Relaxed structures from a DFT study of interstitial F at the As core of the 30° Shockley partial in GaAs (F-43m)

They can include metastable forms and reference structures, such as a clean host or a free molecule. Learned potentials proposed many of the starting structures, and made any amorphous part.

The defect in the dipole's cell (As288FGa288), relaxed in r2SCAN:
577
Lattice="21.4436 -19.6645 0.9696 20.3312 19.6645 -0.8532 0 0 16.0337" pbc="T T T"
As 12.489 9.397 -0.352
Ga 28.723 10.228 -0.289
As 17.187 6.13 -0.175
As 24.151 6.124 -0.152
Ga 26.457 6.939 -0.206
As 19.484 9.393 -0.164
As 26.426 9.39 -0.212
Ga 14.821 10.208 -0.23
Ga 21.8 10.206 -0.16
As 14.852 12.672 -0.205
Ga 24.113 13.479 -0.156
As 21.914 2.852 -0.067
Ga 17.246 3.677 -0.105
Ga 24.219 3.671 -0.095
Ga 19.507 6.938 -0.148
As 21.803 12.662 -0.127
Ga 17.182 13.484 -0.135
As 24.136 15.932 -0.083
Ga 22.027 0.4 0.049
As 17.25 15.943 -0.049
Ga 19.581 16.777 -0.026
As 12.974 -0.481 0.124
Ga 15.208 0.41 0.057
Ga 26.864 -2.859 0.241
Ga 12.991 -2.93 0.276
As 29.297 -6.943 0.407
As 31.643 -3.588 0.397
Ga 10.73 -6.298 0.466
Ga 31.624 -6.072 0.499
As 10.754 -3.892 0.47
As 8.392 -7.004 0.591
Ga 6.097 -2.892 0.711
Ga 33.998 -2.811 0.86
As 6.143 -0.43 0.866
Ga 3.91 0.441 0.953
As 41.222 -0.423 1.095
Ga 38.933 0.411 1.16
As 4.191 2.89 1.182
Ga 6.531 3.734 1.217
As 34.162 -0.368 1.283
As 6.641 6.178 1.352
Ga 34.489 3.748 1.504
As 34.527 6.189 1.536
Ga 9.02 6.893 1.638
Ga 11.322 10.245 1.629
As 9.568 -0.595 1.726
As 11.416 2.772 1.715
As 32.19 2.993 1.676
As 13.672 6.127 1.744
Ga 29.909 6.999 1.672
As 29.892 9.438 1.692
Ga 13.717 3.67 1.838
As 27.622 6.136 1.79
Ga 15.999 6.938 1.814
As 15.995 9.397 1.787
As 22.961 9.392 1.84
Ga 18.318 10.21 1.838
Ga 25.27 10.207 1.801
As 25.265 12.658 1.829
As 18.434 2.858 1.918
As 25.383 2.857 1.913
Ga 20.744 3.672 1.924
Ga 27.681 3.68 1.852
As 20.679 6.125 1.863
Ga 22.99 6.938 1.853
As 18.337 12.669 1.872
Ga 20.656 13.488 1.888
Ga 23.027 16.78 1.95
As 30.044 -0.41 1.956
Ga 25.522 0.403 2.012
As 20.71 15.945 1.972
As 16.279 -0.412 2.117
As 23.221 -0.418 2.052
Ga 11.767 0.364 2.058
Ga 18.575 0.408 2.073
As 18.726 -16.789 2.206
Ga 21.037 -15.956 2.17
As 21.106 -13.501 2.249
As 21.045 -3.683 2.193
Ga 16.407 -2.865 2.217
Ga 23.358 -2.87 2.195
Ga 16.499 -12.669 2.311
Ga 23.428 -12.683 2.256
As 16.505 -10.219 2.334
As 23.452 -10.226 2.288
Ga 18.814 -9.404 2.29
Ga 25.778 -9.412 2.334
As 18.791 -6.951 2.274
As 25.769 -6.954 2.308
Ga 21.104 -6.137 2.259
As 14.116 -3.704 2.305
As 28.054 -3.68 2.287
Ga 30.374 -2.824 2.324
Ga 14.158 -6.155 2.35
Ga 28.097 -6.137 2.382
Ga 9.552 -2.974 2.393
Ga 32.17 0.653 2.381
As 30.451 -10.28 2.493
Ga 11.877 -9.436 2.465
As 11.862 -6.994 2.492
As 32.792 -6.939 2.538
Ga 7.236 -6.19 2.61
As 7.251 -3.748 2.661
Ga 35.131 -6.155 2.757
As 35.189 -3.694 2.843
Ga 7.505 0.459 2.76
Ga 37.543 -2.892 2.933
As 2.834 -0.419 2.966
Ga 0.55 0.421 3.031
As 37.789 -0.438 3.146
Ga 35.505 0.365 3.249
As 7.672 2.87 3.198
As 35.615 2.855 3.461
As 10.156 5.874 3.605
Ga 33.38 6.991 3.561
Ga 31.085 3.847 3.69
As 31.051 6.262 3.68
Ga 12.402 6.894 3.705
As 12.485 9.384 3.654
Ga 28.738 10.231 3.716
As 28.842 2.861 3.844
Ga 10.099 2.953 3.756
As 17.189 6.127 3.831
Ga 26.465 6.952 3.799
As 19.489 9.396 3.843
As 26.433 9.403 3.794
Ga 14.812 10.207 3.777
Ga 21.805 10.212 3.847
As 14.841 12.676 3.805
As 14.933 2.854 3.87
As 21.919 2.856 3.938
Ga 17.252 3.671 3.902
Ga 24.22 3.672 3.911
As 24.159 6.127 3.854
Ga 19.508 6.939 3.86
As 21.817 12.67 3.879
Ga 17.172 13.484 3.878
Ga 24.131 13.493 3.85
As 24.184 15.952 3.923
Ga 22.061 0.404 4.046
Ga 28.915 0.379 3.981
As 17.232 15.943 3.971
Ga 19.56 16.774 3.988
As 19.768 -0.415 4.068
As 26.629 -0.422 4.06
Ga 15.055 0.404 4.094
As 22.177 -16.782 4.169
Ga 17.575 -15.963 4.228
Ga 24.507 -15.951 4.177
As 17.578 -3.688 4.218
As 24.533 -3.689 4.223
Ga 19.879 -2.867 4.188
As 12.743 -0.431 4.19
F 9.772 1.065 4.226
As 17.641 -13.505 4.298
As 24.582 -13.496 4.264
Ga 19.951 -12.683 4.262
Ga 26.918 -12.686 4.324
As 19.968 -10.225 4.291
Ga 15.351 -9.411 4.35
Ga 22.285 -9.41 4.289
As 15.33 -6.964 4.339
As 22.268 -6.954 4.272
Ga 17.633 -6.14 4.28
Ga 24.589 -6.144 4.297
Ga 12.945 -2.87 4.299
Ga 26.852 -2.867 4.256
As 13.051 -10.239 4.436
As 26.953 -10.221 4.35
As 29.3 -6.935 4.411
As 31.66 -3.585 4.401
Ga 29.293 -9.412 4.463
Ga 10.672 -6.123 4.481
Ga 31.629 -6.07 4.503
As 10.636 -3.646 4.485
As 8.387 -6.986 4.598
Ga 6.173 -2.889 4.715
As 6.417 -0.431 4.809
Ga 34.038 -2.848 4.853
Ga 4.098 0.417 4.931
Ga 32.255 0.649 4.864
As 41.152 -0.424 5.125
Ga 38.864 0.414 5.202
As 4.23 2.876 5.202
Ga 6.572 3.696 5.245
As 34.379 -0.434 5.278
As 6.652 6.153 5.358
Ga 34.51 3.753 5.483
As 34.536 6.193 5.544
Ga 9.026 6.904 5.491
As 32.227 2.974 5.64
Ga 11.323 10.25 5.623
As 13.684 6.14 5.73
Ga 29.904 7.008 5.709
As 29.89 9.445 5.711
As 11.494 2.822 5.831
Ga 27.672 3.685 5.83
As 27.617 6.141 5.798
Ga 16.009 6.948 5.816
As 16.001 9.404 5.791
As 22.961 9.391 5.847
Ga 18.325 10.213 5.843
Ga 25.27 10.203 5.81
As 25.26 12.654 5.843
As 18.442 2.86 5.926
As 25.377 2.857 5.922
Ga 13.788 3.692 5.86
Ga 20.75 3.672 5.932
As 20.682 6.126 5.87
Ga 22.993 6.938 5.858
As 18.344 12.67 5.875
Ga 20.663 13.49 5.891
Ga 23.035 16.786 5.943
As 30.244 -0.353 5.95
Ga 18.595 0.409 6.048
As 20.719 15.947 5.969
As 16.308 -0.42 6.067
As 23.194 -0.421 6.079
Ga 25.485 0.402 6.05
As 18.713 -16.787 6.22
Ga 21.029 -15.954 6.183
As 21.042 -3.685 6.207
Ga 16.411 -2.871 6.212
Ga 23.353 -2.872 6.207
Ga 11.622 0.419 6.246
As 21.102 -13.499 6.26
Ga 16.505 -12.666 6.317
Ga 23.425 -12.677 6.268
As 16.506 -10.217 6.347
As 23.453 -10.219 6.297
Ga 18.815 -9.403 6.301
Ga 25.782 -9.406 6.341
As 18.79 -6.951 6.288
As 25.778 -6.946 6.316
Ga 14.163 -6.159 6.343
Ga 21.102 -6.138 6.27
As 14.12 -3.71 6.283
As 28.077 -3.66 6.292
Ga 30.403 -2.787 6.322
Ga 11.877 -9.438 6.438
As 11.865 -6.997 6.43
Ga 28.108 -6.124 6.387
As 30.452 -10.273 6.489
As 32.789 -6.936 6.548
Ga 7.232 -6.202 6.628
Ga 9.531 -2.983 6.614
As 7.233 -3.763 6.707
Ga 35.126 -6.152 6.776
As 35.174 -3.691 6.879
As 2.871 -0.412 6.907
Ga 7.368 0.446 6.923
Ga 37.523 -2.88 6.954
Ga 0.582 0.422 6.989
As 9.53 -0.593 7.245
As 37.705 -0.419 7.202
Ga 35.409 0.442 7.338
As 7.773 2.865 7.259
As 35.598 2.9 7.481
As 10.152 6.099 7.603
Ga 33.372 6.996 7.566
Ga 10.164 3.626 7.671
Ga 31.086 3.729 7.676
As 31.07 6.182 7.677
Ga 12.49 6.928 7.712
As 12.493 9.406 7.658
Ga 28.724 10.229 7.727
As 28.814 2.885 7.841
As 17.197 6.136 7.837
Ga 26.457 6.94 7.811
As 26.427 9.391 7.804
Ga 14.825 10.213 7.784
As 14.854 12.676 7.811
Ga 29.002 0.44 7.915
As 14.978 2.853 7.886
Ga 17.279 3.683 7.92
Ga 24.22 3.672 7.922
As 24.152 6.125 7.865
Ga 19.514 6.944 7.868
As 19.489 9.399 7.852
Ga 21.805 10.211 7.856
As 21.807 12.666 7.889
Ga 17.184 13.487 7.881
Ga 24.117 13.484 7.86
As 24.143 15.938 7.934
As 26.702 -0.41 8.036
As 21.916 2.854 7.951
As 17.251 15.945 7.968
Ga 19.582 16.778 7.991
As 12.968 -0.464 8.142
As 19.728 -0.414 8.087
Ga 15.211 0.406 8.078
Ga 22.028 0.401 8.067
As 22.184 -16.782 8.171
Ga 17.576 -15.959 8.244
Ga 24.513 -15.953 8.179
As 17.563 -3.684 8.23
As 24.543 -3.683 8.228
Ga 19.868 -2.866 8.198
As 17.64 -13.501 8.309
As 24.59 -13.497 8.265
Ga 19.951 -12.681 8.273
Ga 26.929 -12.692 8.324
As 19.972 -10.224 8.3
Ga 22.289 -9.408 8.298
As 15.315 -6.96 8.349
As 22.275 -6.952 8.28
Ga 17.621 -6.138 8.29
Ga 24.596 -6.139 8.303
Ga 12.994 -2.913 8.306
Ga 26.864 -2.859 8.257
As 13.029 -10.219 8.443
As 26.952 -10.228 8.357
Ga 15.339 -9.411 8.359
As 29.296 -6.943 8.419
As 31.643 -3.588 8.413
Ga 29.29 -9.421 8.464
Ga 10.732 -6.297 8.481
Ga 31.623 -6.072 8.513
As 10.76 -3.89 8.481
As 8.394 -7.003 8.607
Ga 6.107 -2.888 8.726
Ga 33.997 -2.811 8.877
As 6.149 -0.415 8.858
Ga 3.91 0.446 8.974
As 41.222 -0.422 9.112
Ga 38.933 0.412 9.177
As 4.226 2.889 9.211
As 34.162 -0.368 9.299
Ga 6.596 3.688 9.259
As 6.64 6.147 9.379
Ga 34.487 3.748 9.52
As 34.527 6.189 9.553
Ga 8.987 6.931 9.575
Ga 11.329 10.25 9.637
As 11.433 2.806 9.73
As 32.189 2.993 9.693
As 13.69 6.13 9.746
Ga 29.909 6.998 9.688
As 29.892 9.437 9.708
As 9.584 -0.62 9.77
Ga 13.747 3.673 9.834
As 27.622 6.136 9.807
Ga 16.016 6.943 9.827
As 15.999 9.402 9.803
Ga 25.271 10.205 9.818
As 25.264 12.657 9.846
As 18.445 2.857 9.945
As 25.384 2.856 9.931
Ga 20.753 3.672 9.947
Ga 27.681 3.68 9.869
As 20.68 6.126 9.881
Ga 22.991 6.939 9.87
As 22.961 9.392 9.857
Ga 18.323 10.213 9.853
As 18.339 12.671 9.888
Ga 20.659 13.489 9.904
As 30.043 -0.411 9.973
Ga 25.523 0.403 10.029
As 20.711 15.946 9.988
Ga 23.028 16.778 9.966
As 16.282 -0.416 10.136
As 23.222 -0.418 10.069
Ga 11.774 0.386 10.081
Ga 18.579 0.407 10.093
As 18.726 -16.789 10.225
Ga 21.037 -15.956 10.189
As 21.046 -3.684 10.209
Ga 16.411 -2.868 10.236
Ga 23.359 -2.869 10.211
As 21.107 -13.5 10.267
Ga 16.499 -12.67 10.327
Ga 23.43 -12.683 10.274
As 16.505 -10.221 10.349
As 23.452 -10.225 10.306
Ga 18.813 -9.404 10.306
Ga 25.779 -9.413 10.349
As 18.792 -6.952 10.29
As 25.769 -6.955 10.325
Ga 21.104 -6.137 10.275
As 14.121 -3.708 10.323
As 28.054 -3.682 10.304
Ga 30.374 -2.824 10.34
Ga 14.159 -6.159 10.367
Ga 28.097 -6.14 10.396
Ga 9.56 -3.005 10.414
Ga 32.169 0.653 10.397
As 30.45 -10.257 10.506
Ga 11.878 -9.439 10.48
As 11.864 -6.998 10.506
As 32.793 -6.936 10.555
Ga 7.236 -6.194 10.626
As 7.253 -3.751 10.678
Ga 35.133 -6.153 10.773
Ga 7.496 0.417 10.754
As 35.189 -3.693 10.86
Ga 37.543 -2.891 10.949
As 2.833 -0.421 10.982
Ga 0.55 0.423 11.047
As 37.787 -0.437 11.162
Ga 35.504 0.365 11.265
As 7.799 2.831 11.264
As 35.612 2.855 11.477
As 10.162 6.069 11.62
Ga 33.379 6.99 11.577
Ga 10.177 3.581 11.653
Ga 31.084 3.847 11.707
As 31.051 6.261 11.696
Ga 12.491 6.925 11.725
As 12.492 9.402 11.671
Ga 28.737 10.227 11.732
As 17.188 6.125 11.849
Ga 26.464 6.95 11.817
As 26.432 9.401 11.811
Ga 14.823 10.216 11.795
As 14.845 12.681 11.823
As 14.927 2.852 11.883
As 28.842 2.86 11.861
Ga 17.252 3.669 11.924
Ga 24.222 3.672 11.931
As 24.159 6.126 11.872
Ga 19.508 6.938 11.878
As 19.487 9.395 11.86
Ga 21.804 10.211 11.865
As 21.816 12.669 11.896
Ga 17.175 13.486 11.895
Ga 24.13 13.49 11.868
As 24.182 15.949 11.939
Ga 28.916 0.379 11.998
As 21.921 2.855 11.96
As 17.233 15.944 11.988
Ga 19.561 16.775 12.004
As 19.771 -0.417 12.086
As 26.63 -0.423 12.077
Ga 15.056 0.406 12.109
Ga 22.064 0.403 12.064
As 22.184 -16.78 12.184
Ga 17.572 -15.963 12.243
Ga 24.518 -15.951 12.192
As 17.581 -3.69 12.236
As 24.533 -3.689 12.239
Ga 19.882 -2.869 12.205
As 12.734 -0.437 12.209
As 17.64 -13.504 12.315
As 24.586 -13.495 12.282
Ga 19.95 -12.681 12.278
Ga 26.923 -12.687 12.344
As 19.967 -10.224 12.308
Ga 22.284 -9.409 12.305
As 22.268 -6.953 12.288
Ga 17.634 -6.142 12.297
Ga 24.589 -6.142 12.312
Ga 12.942 -2.885 12.313
Ga 26.853 -2.869 12.273
As 26.952 -10.223 12.367
Ga 15.352 -9.415 12.366
As 15.332 -6.969 12.354
As 29.3 -6.935 12.43
As 31.66 -3.586 12.419
As 13.051 -10.24 12.453
Ga 29.288 -9.41 12.483
Ga 10.674 -6.141 12.497
Ga 31.63 -6.071 12.521
As 10.639 -3.666 12.505
As 8.385 -6.991 12.615
Ga 6.172 -2.896 12.731
As 6.411 -0.433 12.825
Ga 34.039 -2.848 12.871
Ga 4.089 0.419 12.946
Ga 32.254 0.648 12.881
As 41.15 -0.424 13.139
Ga 38.863 0.415 13.218
As 4.247 2.876 13.212
As 34.378 -0.434 13.295
Ga 6.602 3.675 13.267
As 6.647 6.139 13.38
Ga 34.509 3.753 13.5
As 34.535 6.193 13.562
Ga 8.991 6.921 13.592
As 32.227 2.974 13.657
Ga 29.903 7.007 13.727
As 29.89 9.443 13.729
Ga 11.328 10.248 13.65
As 11.38 2.783 13.762
Ga 27.673 3.684 13.847
As 13.673 6.109 13.761
As 27.617 6.14 13.815
Ga 16.002 6.931 13.837
As 15.994 9.392 13.81
Ga 25.267 10.199 13.827
As 18.435 2.857 13.946
As 25.378 2.856 13.94
Ga 13.718 3.645 13.854
As 20.678 6.124 13.889
Ga 22.99 6.935 13.875
As 22.958 9.388 13.865
Ga 18.319 10.205 13.861
As 25.256 12.648 13.861
As 18.34 12.664 13.893
Ga 20.66 13.486 13.908
As 30.244 -0.353 13.968
Ga 20.745 3.671 13.951
As 20.716 15.944 13.985
Ga 23.033 16.783 13.96
As 16.305 -0.421 14.082
As 23.196 -0.421 14.096
Ga 18.594 0.407 14.063
Ga 25.486 0.401 14.067
As 18.71 -16.786 14.234
Ga 21.025 -15.953 14.193
As 21.043 -3.686 14.225
Ga 16.411 -2.873 14.228
Ga 23.354 -2.872 14.224
As 21.102 -13.497 14.275
Ga 16.505 -12.666 14.334
Ga 23.424 -12.674 14.283
As 23.452 -10.217 14.312
Ga 18.814 -9.404 14.319
As 18.79 -6.951 14.306
As 25.777 -6.942 14.331
Ga 21.102 -6.139 14.288
As 14.124 -3.72 14.293
As 28.078 -3.661 14.31
Ga 30.403 -2.787 14.339
Ga 11.625 0.375 14.284
As 16.506 -10.217 14.364
Ga 25.779 -9.401 14.356
Ga 14.165 -6.168 14.357
Ga 28.109 -6.125 14.407
As 30.451 -10.265 14.513
Ga 11.877 -9.442 14.456
As 11.866 -7.002 14.45
As 32.789 -6.937 14.567
Ga 7.228 -6.21 14.644
Ga 9.525 -3.01 14.628
As 7.224 -3.773 14.724
Ga 35.127 -6.152 14.794
As 35.174 -3.691 14.896
As 2.866 -0.415 14.921
Ga 37.524 -2.88 14.971
Ga 0.579 0.422 15.003
Ga 7.342 0.431 14.964
As 9.513 -0.623 15.247
As 37.705 -0.419 15.218
As 7.748 2.854 15.299
Ga 35.409 0.442 15.355
As 35.598 2.9 15.498
As 10.144 6.077 15.647
Ga 33.372 6.996 15.584
Ga 10.143 3.595 15.69
Ga 31.087 3.73 15.694
As 31.07 6.182 15.695
Ga 12.48 6.917 15.74
Ga 29.002 0.44 15.932
As 14.932 2.851 15.899
As 28.815 2.885 15.859
As 19.727 -0.415 16.103
As 26.702 -0.41 16.053
As 22.178 -16.782 16.178
Ga 24.504 -15.95 16.183
As 17.562 -3.684 16.247
As 24.543 -3.682 16.246
Ga 19.867 -2.866 16.214
Ga 17.576 -15.958 16.26
As 17.639 -13.501 16.326
As 24.587 -13.495 16.279
Ga 19.95 -12.681 16.289
Ga 26.923 -12.679 16.343
As 19.971 -10.224 16.317
Ga 22.288 -9.408 16.316
As 22.274 -6.952 16.297
Ga 17.621 -6.138 16.307
Ga 24.595 -6.138 16.321
As 26.95 -10.218 16.369
Ga 15.339 -9.41 16.377
As 15.314 -6.96 16.367
As 13.029 -10.219 16.462
Ga 29.291 -9.422 16.497
